{"compound": "a-In–Ga–Zn–O with cation ratio In:Ga:Zn = 1:3:2", "system": "24 Zn atoms, quenched structure 8, no defects", "method": "r²SCAN", "remark": "not checked against measurements; a learned potential made the glass", "std dev of initial-state ΔBE(Zn 1s) over atomic sites [eV]": 0.35, "lowest initial-state Zn 1s core-level shift (CLS) with respect to the mean binding energy [eV]": -0.51, "largest positive deviation of the initial-state Zn 1s core-electron binding energy (CEBE) from its mean over the atoms [eV]": 0.77}
{"compound": "amorphous Ga-Zn-O with Ga:Zn = 2:1", "system": "24 Zn atoms, quenched structure 8, no defects", "method": "r²SCAN", "remark": "not checked against measurements; a learned potential made the glass", "std dev of initial-state ΔBE(Zn 1s) over atomic sites [eV]": 0.38, "lowest initial-state Zn 1s core-level shift (CLS) with respect to the mean binding energy [eV]": -0.59, "largest positive deviation of the initial-state Zn 1s core-electron binding energy (CEBE) from its mean over the atoms [eV]": 0.78}
{"compound": "amorphous In-Ga-Zn oxide (In:Ga:Zn = 1:4:1)", "system": "12 Zn atoms, defect-free, quenched sample 3", "method": "r²SCAN", "remark": "not checked against measurements; a learned potential made the glass", "std dev of initial-state ΔBE(Zn 1s) over atomic sites [eV]": 0.28, "lowest initial-state Zn 1s core-level shift (CLS) with respect to the mean binding energy [eV]": -0.52, "largest positive deviation of the initial-state Zn 1s core-electron binding energy (CEBE) from its mean over the atoms [eV]": 0.50}